Relaxed structures from a DFT study of Mg on B's site next to a vacancy of N in BN (F-43m)

They can include metastable forms and reference structures, such as a clean host or a free molecule. Learned potentials proposed many of the starting structures, and made any amorphous part.

A periodic cell (B127MgN127), relaxed in DD-r2SCAN (22.4% exact exchange):
255
Lattice="-7.1836 7.1836 7.1836 7.1836 -7.1836 7.1836 7.1836 7.1836 -7.1836" pbc="T T T"
Mg 7.412 6.954 -6.953
B 7.146 5.298 -5.298
N 4.493 4.492 -4.492
N 8.09 4.48 -4.48
N 6.302 6.286 -4.497
N 4.463 8.085 -4.462
B 7.179 3.574 -3.574
B 5.381 5.382 -3.586
N 4.495 2.697 -2.697
N 8.081 2.689 -2.689
N 2.698 4.497 -2.699
N 6.287 4.488 -2.692
N 4.492 6.286 -2.694
N 2.687 8.082 -2.686
B 3.596 1.802 -1.802
B 7.182 1.791 -1.79
B 10.781 1.79 -1.789
B 5.387 3.591 -1.793
B 8.981 3.588 -1.789
B 3.593 5.389 -1.796
B 7.184 5.386 -1.79
B 1.793 7.183 -1.793
B 5.389 7.182 -1.796
B 3.591 8.977 -1.795
B 1.8 10.77 -1.801
N 1.001 0.994 -0.994
N 4.486 0.895 -0.895
N 8.08 0.897 -0.896
N 11.672 0.895 -0.894
N 2.72 2.719 -0.901
N 6.284 2.692 -0.896
N 9.875 2.694 -0.896
N 4.496 4.496 -0.898
N 8.08 4.489 -0.896
N 2.694 6.286 -0.898
N 6.287 6.286 -0.897
N 0.897 8.081 -0.895
N 4.491 8.08 -0.898
N 2.694 9.876 -0.895
N 0.897 11.681 -0.88
B 3.595 -0.004 0.005
B 7.184 -0.001 0.001
B 10.778 0.003 -0.003
B 1.798 1.818 -0.04
B 5.386 1.793 0.002
B 8.98 1.796 0.002
B 3.597 3.601 -0.004
B 7.182 3.591 0.003
B 1.794 5.386 -0.002
B 5.389 5.389 0.001
B -0.001 7.182 0.001
B 3.592 7.181 0
B 1.797 8.974 0.002
B 0.003 10.771 0.005
N 4.492 -0.902 0.902
N 8.081 -0.896 0.897
N 11.669 -0.894 0.895
N 2.685 0.881 0.899
N 6.285 0.895 0.898
N 9.874 0.901 0.9
N 0.893 2.697 0.895
N 4.488 2.691 0.898
N 8.079 2.694 0.899
N 2.692 4.49 0.896
N 6.284 4.489 0.898
N 0.895 6.285 0.897
N 4.489 6.285 0.897
N -0.897 8.081 0.898
N 2.694 8.08 0.898
N 0.9 9.874 0.902
N -0.882 11.681 0.898
N -0.995 0.994 1.003
B 3.607 -1.801 1.802
B 7.187 -1.794 1.794
B 10.776 -1.789 1.789
B 5.392 -0.002 1.798
B 8.98 0.002 1.795
B 12.548 0.041 1.8
B -0.042 1.818 1.8
B 3.596 1.802 1.802
B 7.183 1.794 1.795
B 10.767 1.805 1.801
B 1.788 3.59 1.789
B 5.386 3.589 1.795
B 8.975 3.596 1.798
B -0.004 5.386 1.795
B 3.587 5.386 1.793
B 7.18 5.389 1.798
B -1.795 7.183 1.795
B 1.793 7.179 1.794
B 5.386 7.182 1.798
B 0.001 8.974 1.798
B 3.595 8.973 1.798
B -1.803 10.77 1.802
B 1.8 10.759 1.802
B 1.884 0.036 1.886
N 4.492 -2.696 2.697
N 8.082 -2.687 2.687
N 2.702 -0.908 2.704
N 6.286 -0.898 2.695
N 9.876 -0.896 2.694
N 0.897 0.881 2.687
N 4.49 0.895 2.696
N 8.08 0.899 2.696
N -0.903 2.719 2.721
N 2.69 2.689 2.692
N 6.284 2.686 2.688
N 9.87 2.699 2.7
N -2.7 4.497 2.7
N 0.894 4.49 2.694
N 4.483 4.484 2.688
N 8.078 4.49 2.694
N -0.9 6.286 2.696
N 2.686 6.284 2.687
N 6.282 6.284 2.692
N -2.687 8.082 2.688
N 0.896 8.08 2.695
N 4.488 8.08 2.693
N -0.896 9.876 2.696
N 2.695 9.874 2.697
B 3.597 -3.598 3.598
B 7.189 -3.586 3.587
B 10.775 -3.589 3.59
B 1.8 -1.801 3.609
B 5.393 -1.798 3.596
B 8.98 -1.792 3.588
B 0.003 -0.004 3.597
B 3.608 0.003 3.61
B 7.185 0 3.594
B 10.765 0.005 3.599
B -1.803 1.802 3.598
B 1.8 1.802 3.598
B 5.389 1.795 3.593
B 8.977 1.797 3.595
B -0.006 3.601 3.599
B 3.588 3.591 3.59
B 7.178 3.585 3.583
B -1.798 5.389 3.595
B 1.791 5.386 3.588
B 5.378 5.384 3.585
B -0.002 7.181 3.594
B 3.585 7.178 3.587
B -1.796 8.977 3.593
B 1.797 8.973 3.596
N 4.491 -4.492 4.493
N 8.085 -4.467 4.468
N 2.695 -2.696 4.494
N 6.286 -2.693 4.49
N 0.9 -0.902 4.493
N 4.493 -0.898 4.495
N 8.081 -0.897 4.49
N -0.897 0.895 4.488
N 2.694 0.895 4.491
N 6.286 0.899 4.492
N -2.698 2.697 4.497
N 0.896 2.691 4.489
N 4.485 2.687 4.487
N 8.08 2.695 4.494
N -4.494 4.492 4.495
N -0.899 4.496 4.498
N 2.686 4.484 4.485
N 6.281 4.463 4.465
N -2.696 6.286 4.494
N 0.896 6.285 4.49
N 4.466 6.281 4.468
N -4.464 8.085 4.465
N -0.9 8.08 4.492
N 2.691 8.08 4.49
B 7.206 -5.387 5.388
B 5.393 -3.598 5.394
B 8.983 -3.585 5.38
B 3.595 -1.798 5.395
B 7.184 -1.797 5.388
B 1.797 -0.002 5.394
B 5.392 0.001 5.393
B 0 1.793 5.388
B 3.591 1.795 5.391
B 7.184 1.797 5.391
B -1.794 3.591 5.389
B 1.794 3.589 5.387
B 5.38 3.587 5.382
B -3.588 5.382 5.382
B -0.001 5.389 5.39
B 3.584 5.384 5.38
B 7.142 5.384 5.366
B -1.798 7.182 5.391
B 1.796 7.182 5.388
B 5.386 7.161 5.388
N 6.188 6.181 6.19
N 6.288 -4.49 6.289
N 4.488 -2.693 6.288
N 8.082 -2.692 6.283
N 2.694 -0.898 6.288
N 6.286 -0.897 6.287
N 0.897 0.895 6.286
N 4.491 0.899 6.288
N -0.897 2.692 6.285
N 2.687 2.686 6.286
N 6.287 2.696 6.289
N -2.694 4.488 6.289
N 0.897 4.489 6.285
N 4.463 4.463 6.283
N -4.498 6.286 6.303
N -0.899 6.286 6.289
N 2.69 6.284 6.283
B -5.299 5.298 7.148
B 5.364 5.384 7.143
B 5.386 -5.387 7.207
B 3.585 -3.586 7.19
B 7.179 -3.595 7.181
B 1.793 -1.794 7.188
B 5.386 -1.797 7.186
B -0.001 -0.001 7.186
B 3.592 0 7.187
B -1.792 1.791 7.184
B 1.793 1.794 7.185
B 5.389 1.797 7.185
B -3.575 3.574 7.181
B 0.002 3.591 7.184
B 3.582 3.585 7.179
B -1.791 5.386 7.186
B 1.797 5.389 7.182
N 4.466 -4.467 8.087
N 2.686 -2.687 8.084
N 6.282 -2.692 8.083
N 0.895 -0.896 8.083
N 4.489 -0.897 8.083
N -0.898 0.897 8.081
N 2.694 0.899 8.082
N -2.69 2.689 8.082
N 0.898 2.694 8.081
N 4.492 2.695 8.081
N -4.481 4.48 8.092
N -0.897 4.489 8.082
N 2.692 4.49 8.08
B 5.378 -3.585 8.984
B 3.587 -1.792 8.982
B 1.794 0.002 8.982
B 0 1.796 8.981
B 3.593 1.797 8.979
B -1.79 3.588 8.982
B 1.797 3.596 8.977
N 2.692 -0.896 9.878
N 0.898 0.901 9.876
N -0.898 2.694 9.877
N 2.698 2.699 9.871
B 3.588 -3.589 10.777
B 1.788 -1.789 10.778
B -0.004 0.003 10.779
B 3.597 0.005 10.767
B -1.791 1.79 10.783
B 1.799 1.804 10.769
N 0.893 -0.894 11.671
N -0.896 0.895 11.674
B 1.798 0.041 12.549

A periodic cell (B127MgN127, charge -1, net moment 1 μB), relaxed in DD-r2SCAN (22.4% exact exchange):
255
Lattice="-7.1836 7.1836 7.1836 7.1836 -7.1836 7.1836 7.1836 7.1836 -7.1836" pbc="T T T"
B 5.388 7.179 -5.386
N 4.488 4.491 -4.488
N 8.085 4.496 -4.493
N 6.285 6.284 -4.489
B 3.587 3.597 -3.585
B 7.184 3.591 -3.591
B 5.386 5.386 -3.59
B 7.183 7.179 -3.592
B 5.382 8.969 -3.594
N 4.468 2.719 -2.686
N 8.081 2.71 -2.693
N 6.281 4.496 -2.69
N 4.486 6.285 -2.692
N 8.08 6.285 -2.694
N 6.285 8.074 -2.694
N 4.483 9.864 -2.697
B 3.589 1.804 -1.79
B 7.151 1.827 -1.779
B 10.788 1.818 -1.798
B 1.792 3.596 -1.793
B 5.377 3.603 -1.786
B 8.975 3.596 -1.799
B 3.584 5.392 -1.791
B 7.179 5.387 -1.793
B 1.793 7.185 -1.792
B 5.386 7.181 -1.795
B 3.59 8.976 -1.798
B 1.798 10.779 -1.799
N 4.469 0.903 -0.874
N 8.087 0.94 -0.869
N 11.677 0.901 -0.897
N 2.686 2.699 -0.892
N 6.277 2.732 -0.866
N 9.879 2.707 -0.895
N 4.479 4.5 -0.888
N 8.078 4.497 -0.894
N 2.69 6.288 -0.895
N 6.28 6.286 -0.892
N 0.899 8.084 -0.897
N 4.494 8.079 -0.902
N 2.699 9.882 -0.905
B 3.59 0.005 0.002
B 10.782 0.001 0.007
B 1.793 1.792 -0.001
B 5.381 1.806 0.006
B 8.977 1.818 0.013
B 12.57 1.793 -0.003
B 3.584 3.598 0.008
B 7.175 3.608 0.014
B 1.786 5.394 0.01
B 5.377 5.392 0.012
B 8.976 5.388 0
B -0.001 7.184 0.012
B 3.593 7.189 -0.001
B 7.181 7.181 0.005
B 1.801 8.988 -0.002
B 0.006 10.781 -0.004
N 11.677 -0.899 0.902
N 2.689 0.896 0.903
N 6.287 0.899 0.893
N 9.877 0.901 0.902
N 13.468 0.892 0.895
N 0.894 2.681 0.892
N 4.483 2.7 0.908
N 8.078 2.709 0.911
N 11.668 2.686 0.893
N 2.683 4.491 0.908
N 6.278 4.502 0.913
N 9.871 4.489 0.897
N 0.892 6.286 0.901
N 4.476 6.288 0.913
N 8.079 6.286 0.903
N -0.89 8.078 0.905
N 2.717 8.086 0.878
N 6.283 8.079 0.902
N 0.905 9.903 0.877
N -0.897 11.675 0.897
B 10.777 -1.799 1.797
B 1.796 -0.002 1.795
B 5.394 0.001 1.788
B 8.98 0 1.793
B -0.003 1.786 1.792
B 3.59 1.794 1.799
B 7.182 1.799 1.794
B 10.771 1.793 1.796
B 1.787 3.576 1.791
B 5.38 3.597 1.803
B 8.975 3.596 1.801
B -0.038 5.371 1.786
B 3.566 5.388 1.818
B 7.179 5.393 1.804
B -1.782 7.155 1.81
B 1.794 7.22 1.796
B 5.379 7.185 1.803
B 0.029 8.981 1.806
B 3.597 8.989 1.79
B -1.788 10.768 1.804
B 1.805 10.787 1.786
B 0.001 12.57 1.795
N -0.976 6.181 2.616
N 1.004 8.186 2.608
N 4.504 -2.682 2.687
N 2.699 -0.898 2.689
N 6.292 -0.895 2.689
N 9.876 -0.899 2.693
N 0.897 0.891 2.694
N 4.493 0.895 2.692
N 8.079 0.897 2.693
N 11.67 0.892 2.694
N -0.907 2.673 2.686
N 2.692 2.685 2.697
N 6.282 2.695 2.696
N 9.869 2.687 2.695
N 0.884 4.446 2.684
N 4.479 4.491 2.705
N 8.079 4.494 2.7
N 2.648 6.284 2.74
N 6.28 6.288 2.701
N -2.688 8.078 2.703
N 4.484 8.083 2.696
N -0.892 9.882 2.7
N 2.725 9.915 2.686
B 3.605 -3.575 3.584
B 7.185 -3.591 3.591
B 1.798 -1.796 3.588
B 5.395 -1.791 3.588
B 8.977 -1.794 3.593
B 3.596 -0.003 3.59
B 7.185 0.001 3.591
B 10.772 -0.003 3.592
B 1.796 1.785 3.593
B 5.39 1.792 3.593
B 8.975 1.793 3.591
B -0.013 3.561 3.58
B 3.593 3.579 3.598
B 7.182 3.593 3.594
B 10.766 3.582 3.587
B 1.76 5.27 3.631
B -1.807 5.371 3.555
B 5.38 5.39 3.599
B -3.581 7.184 3.592
B 3.573 7.189 3.608
B -1.787 8.981 3.622
B 1.812 9.011 3.56
Mg 0.282 6.953 3.875
N 4.502 -4.474 4.487
N 8.081 -4.489 4.489
N 2.697 -2.687 4.487
N 6.291 -2.69 4.488
N 9.869 -2.687 4.492
N 4.494 -0.898 4.488
N 8.08 -0.896 4.49
N 2.697 0.891 4.49
N 6.287 0.897 4.49
N 9.874 0.895 4.49
N 0.899 2.675 4.491
N 4.492 2.686 4.493
N 8.08 2.694 4.49
N -0.909 4.446 4.476
N 2.692 4.462 4.507
N 6.282 4.49 4.492
N -2.691 6.286 4.485
N 4.483 6.285 4.496
N -4.49 8.084 4.492
N 2.722 8.124 4.496
N 6.284 8.081 4.488
N -0.984 8.186 4.596
B 5.392 -3.588 5.384
B 3.591 -1.796 5.385
B 7.184 -1.793 5.391
B 1.795 -0.006 5.388
B 5.391 -0.003 5.391
B 0.001 1.785 5.389
B 3.598 1.785 5.393
B 7.185 1.796 5.392
B -1.802 3.576 5.38
B 1.805 3.563 5.398
B 5.388 3.588 5.392
B 0.038 5.27 5.353
B -3.583 5.394 5.378
B 3.584 5.39 5.394
B 7.184 5.39 5.386
B -5.385 7.185 5.385
B -1.797 7.22 5.386
B 5.384 7.184 5.389
B 1.869 7.287 5.462
N -0.852 6.284 6.24
N 6.286 -4.497 6.278
N 4.488 -2.695 6.28
N 8.079 -2.694 6.286
N 2.69 -0.899 6.283
N 6.286 -0.9 6.286
N 0.898 0.891 6.289
N 4.494 0.892 6.288
N -0.896 2.685 6.285
N 2.701 2.676 6.293
N 6.287 2.694 6.287
N -2.685 4.491 6.276
N 0.914 4.462 6.285
N 4.488 4.487 6.288
N 8.083 4.497 6.278
N -4.488 6.288 6.282
N 2.703 6.293 6.296
N 6.284 6.285 6.285
B 3.589 -3.589 7.181
B 7.178 -3.602 7.175
B 5.382 -1.801 7.181
B 3.592 -0.008 7.184
B -1.794 1.794 7.182
B 1.801 1.785 7.191
B 5.397 1.787 7.196
B -3.585 3.598 7.176
B 0.005 3.579 7.186
B 3.597 3.584 7.19
B -5.383 5.392 7.176
B -1.775 5.388 7.159
B 1.801 5.39 7.177
B 5.388 5.385 7.186
B 0.015 7.189 7.166
B 7.183 7.181 7.181
N 6.279 -2.725 8.056
N 4.474 -0.904 8.066
N 2.696 0.892 8.086
N -2.685 2.7 8.075
N 0.9 2.686 8.085
N 4.495 2.689 8.087
N -4.48 4.5 8.072
N -0.888 4.491 8.072
N 2.696 4.487 8.081
N -6.285 6.285 8.078
N -2.68 6.288 8.068
N 0.903 6.285 8.075
B 5.378 -3.604 8.971
B 3.588 -1.801 8.975
B 1.799 -0.003 8.983
B 0.001 1.792 8.982
B 3.603 1.787 8.99
B -1.789 3.597 8.973
B 1.799 3.588 8.981
B -3.58 5.392 8.969
B 0.006 5.39 8.973
N 4.463 -2.725 9.871
N 2.693 -0.9 9.878
N 0.897 0.897 9.88
N -0.896 2.695 9.875
N 2.694 2.694 9.879
N 0.899 4.49 9.875
B 1.798 -1.794 10.776
B -0.002 0.001 10.777
B -1.798 1.799 10.775
B 1.799 1.796 10.777
N 2.694 -2.694 11.671
N 0.897 -0.896 11.673
B -0.001 1.793 12.568
N 0.897 0.895 13.466

A periodic cell (B127MgN127), relaxed in r2SCAN:
255
Lattice="-7.2192 7.2192 7.2192 7.2192 -7.2192 7.2192 7.2192 7.2192 -7.2192" pbc="T T T"
B 7.178 5.324 -5.323
N 4.515 4.515 -4.514
N 8.129 4.503 -4.503
N 6.332 6.317 -4.518
N 4.485 8.125 -4.485
B 7.215 3.592 -3.591
B 5.407 5.408 -3.603
N 4.518 2.71 -2.71
N 8.121 2.703 -2.702
N 2.712 4.519 -2.712
N 6.318 4.51 -2.705
N 4.514 6.318 -2.708
N 2.7 8.122 -2.699
B 3.614 1.811 -1.811
B 7.217 1.8 -1.799
B 10.835 1.798 -1.798
B 5.414 3.609 -1.801
B 9.025 3.606 -1.798
B 3.611 5.416 -1.805
B 7.22 5.412 -1.799
B 1.802 7.219 -1.802
B 5.416 7.218 -1.805
B 3.609 9.021 -1.804
B 1.81 10.823 -1.811
N 1.006 0.998 -0.998
N 4.508 0.9 -0.899
N 8.12 0.901 -0.901
N 11.73 0.899 -0.898
N 2.733 2.733 -0.906
N 6.315 2.705 -0.9
N 9.924 2.708 -0.9
N 4.518 4.518 -0.902
N 8.12 4.511 -0.9
N 2.707 6.317 -0.903
N 6.318 6.317 -0.902
N 0.901 8.121 -0.899
N 4.513 8.12 -0.903
N 2.708 9.925 -0.899
N 0.901 11.738 -0.885
B 3.613 -0.004 0.005
B 7.22 0 0.001
B 10.831 0.003 -0.003
B 1.806 1.827 -0.041
B 5.413 1.802 0.002
B 9.024 1.805 0.002
B 3.614 3.618 -0.005
B 7.218 3.608 0.003
B 1.802 5.412 -0.002
B 5.415 5.416 0.001
B -0.001 7.217 0.001
B 3.61 7.216 0
B 1.806 9.018 0.002
B 0.003 10.824 0.005
Mg 0.235 -0.237 0.237
N 4.514 -0.906 0.907
N 8.121 -0.901 0.901
N 11.727 -0.899 0.899
N 2.699 0.886 0.903
N 6.316 0.9 0.903
N 9.923 0.905 0.904
N 0.897 2.71 0.899
N 4.51 2.704 0.902
N 8.119 2.707 0.904
N 2.705 4.512 0.9
N 6.315 4.511 0.903
N 0.9 6.316 0.901
N 4.511 6.316 0.902
N -0.901 8.121 0.903
N 2.707 8.12 0.902
N 0.905 9.923 0.907
N -0.887 11.738 0.903
N -0.999 0.998 1.007
B 3.625 -1.81 1.81
B 7.222 -1.803 1.803
B 10.829 -1.797 1.798
B 5.419 -0.002 1.807
B 9.025 0.003 1.804
B 12.611 0.042 1.808
B -0.043 1.827 1.808
B 3.615 1.811 1.811
B 7.219 1.803 1.804
B 10.82 1.814 1.809
B 1.796 3.608 1.798
B 5.412 3.607 1.804
B 9.019 3.614 1.807
B -0.004 5.412 1.804
B 3.604 5.412 1.802
B 7.215 5.416 1.807
B -1.804 7.219 1.804
B 1.802 7.215 1.803
B 5.413 7.218 1.807
B 0.001 9.018 1.807
B 3.613 9.017 1.807
B -1.812 10.823 1.811
B 1.808 10.813 1.81
B 1.894 0.04 1.896
N 4.514 -2.71 2.71
N 8.122 -2.7 2.701
N 2.715 -0.911 2.717
N 6.318 -0.902 2.709
N 9.925 -0.9 2.707
N 0.901 0.886 2.701
N 4.512 0.9 2.709
N 8.12 0.903 2.709
N -0.907 2.733 2.735
N 2.703 2.703 2.705
N 6.316 2.7 2.702
N 9.918 2.712 2.713
N -2.714 4.519 2.713
N 0.899 4.512 2.707
N 4.506 4.506 2.701
N 8.118 4.513 2.707
N -0.904 6.317 2.709
N 2.699 6.315 2.701
N 6.313 6.315 2.705
N -2.701 8.122 2.702
N 0.901 8.12 2.709
N 4.51 8.12 2.706
N -0.901 9.925 2.709
N 2.708 9.923 2.71
B 3.614 -3.616 3.616
B 7.224 -3.604 3.605
B 10.828 -3.607 3.608
B 1.809 -1.81 3.626
B 5.42 -1.807 3.614
B 9.025 -1.801 3.606
B 0.003 -0.004 3.615
B 3.626 0.003 3.628
B 7.221 0 3.611
B 10.819 0.005 3.616
B -1.812 1.811 3.615
B 1.81 1.811 3.616
B 5.416 1.804 3.611
B 9.022 1.806 3.612
B -0.006 3.618 3.616
B 3.606 3.609 3.608
B 7.213 3.604 3.601
B -1.807 5.416 3.612
B 1.8 5.412 3.606
B 5.404 5.41 3.603
B -0.002 7.216 3.611
B 3.603 7.213 3.605
B -1.805 9.021 3.611
B 1.806 9.017 3.614
N 4.513 -4.515 4.515
N 8.125 -4.49 4.49
N 2.708 -2.71 4.516
N 6.317 -2.706 4.512
N 0.905 -0.906 4.516
N 4.516 -0.902 4.517
N 8.121 -0.901 4.512
N -0.901 0.9 4.51
N 2.708 0.9 4.514
N 6.317 0.903 4.515
N -2.712 2.71 4.519
N 0.901 2.704 4.511
N 4.508 2.7 4.509
N 8.12 2.708 4.516
N -4.516 4.515 4.517
N -0.904 4.518 4.52
N 2.699 4.506 4.507
N 6.312 4.485 4.487
N -2.709 6.318 4.516
N 0.9 6.316 4.512
N 4.488 6.312 4.49
N -4.486 8.125 4.487
N -0.905 8.12 4.515
N 2.705 8.12 4.512
B 7.242 -5.415 5.416
B 5.42 -3.617 5.421
B 9.027 -3.602 5.406
B 3.613 -1.807 5.422
B 7.22 -1.806 5.414
B 1.806 -0.002 5.421
B 5.418 0.001 5.42
B 0 1.802 5.414
B 3.609 1.804 5.418
B 7.219 1.805 5.418
B -1.803 3.609 5.415
B 1.802 3.607 5.414
B 5.407 3.604 5.408
B -3.605 5.408 5.408
B -0.001 5.416 5.417
B 3.601 5.41 5.406
B 7.177 5.412 5.393
B -1.807 7.218 5.418
B 1.805 7.218 5.414
B 5.414 7.195 5.416
N 6.22 6.212 6.222
N 6.319 -4.512 6.321
N 4.51 -2.706 6.319
N 8.122 -2.705 6.314
N 2.707 -0.902 6.319
N 6.317 -0.902 6.318
N 0.901 0.9 6.317
N 4.513 0.903 6.319
N -0.902 2.705 6.316
N 2.7 2.7 6.317
N 6.318 2.71 6.32
N -2.707 4.51 6.32
N 0.901 4.511 6.316
N 4.485 4.485 6.314
N -4.52 6.317 6.334
N -0.903 6.317 6.32
N 2.704 6.315 6.314
B 5.414 -5.415 7.244
B 3.603 -3.604 7.226
B 7.215 -3.613 7.216
B 1.802 -1.803 7.224
B 5.413 -1.806 7.221
B -0.001 0 7.222
B 3.61 0 7.223
B -1.801 1.8 7.219
B 1.802 1.803 7.22
B 5.416 1.805 7.221
B -3.593 3.592 7.216
B 0.002 3.608 7.219
B 3.6 3.604 7.215
B -5.325 5.324 7.18
B -1.8 5.413 7.221
B 1.806 5.416 7.217
B 5.391 5.412 7.178
N 4.488 -4.49 8.127
N 2.699 -2.7 8.124
N 6.313 -2.705 8.123
N 0.9 -0.901 8.123
N 4.511 -0.901 8.123
N -0.903 0.901 8.121
N 2.707 0.903 8.122
N -2.704 2.702 8.122
N 0.902 2.707 8.121
N 4.514 2.708 8.121
N -4.504 4.503 8.131
N -0.902 4.511 8.122
N 2.706 4.513 8.12
B 5.404 -3.602 9.029
B 3.604 -1.801 9.026
B 1.802 0.003 9.026
B 0 1.805 9.026
B 3.611 1.806 9.023
B -1.799 3.605 9.027
B 1.806 3.614 9.021
N 2.705 -0.9 9.927
N 0.903 0.905 9.924
N -0.902 2.708 9.926
N 2.712 2.712 9.92
B 3.606 -3.607 10.83
B 1.796 -1.797 10.831
B -0.004 0.003 10.833
B 3.614 0.005 10.82
B -1.8 1.798 10.836
B 1.808 1.814 10.822
N 0.897 -0.899 11.729
N -0.9 0.899 11.732
B 1.806 0.041 12.612
